Calculated properties

Fr2Na3Br5 (C2/m), (010) surface, 4.7 Å film by rMS-RPBEl → electron affinity χ 1.04 eV
Nb5V2CN6 (P3m1, trigonal), P-on-N substitution (P_N) (site 2 of 6), 16.7% P substitution by PBEsol+DMFT → maximum PM-phase persistent d-shell moment 0.075 Bohr magnetons, largest instantaneous d-shell moment m_inst 1.791 Bohr magnetons
SrLa2S2F4 (I4/mmm, tetragonal), As-on-S substitution (As_S), 1 of 8 replaced by PBEsol → net magnetic moment of the simulation cell (spin only) 1 Bohr magnetons, maximum spin magnetic moment on a single atom 0.493 Bohr magnetons
Ni5Si3 (P63/mcm, hexagonal), Fe-on-Ni substitution (Fe_Ni) (8-fold site), 1 of 20 replaced by optB88-vdW → D(E) averaged from about 0.4 eV below to about 0.4 eV above EF 0.386 states/eV per atom
Hf2TiS2Se4 (C2/m, monoclinic) by HSE06+D3 → theoretical band gap 0.84 eV
Sc3ZnO (Pm-3m, cubic), neutral Ar interstitial defect (Ar_i), 40-atom host supercell, chemical potentials taken from the elemental phases by OFR2 (remark: doubtful: it includes the strain energy of another functional's geometry) → formation enthalpy 6.03 eV
MgCdZn2SeS3 (Cm, monoclinic) by HSE06 (remark: doubtful: it includes the strain energy of another functional's geometry) → enthalpy of mixing ΔH_mix from the R3m end members MgCdZn2S4 and MgCdZn2Se4 20.09 meV/atom
SrB2MnO6 (R-3, rhombohedral), S-on-O substitution (S_O), 1 of 24 replaced by r2SCAN → cell parameter a 4.821 Å, lattice parameter c 16.61 Å, average distance from the impurity site to its closest neighbour 1.821 Å, relative change in mean atomic volume 3.326 %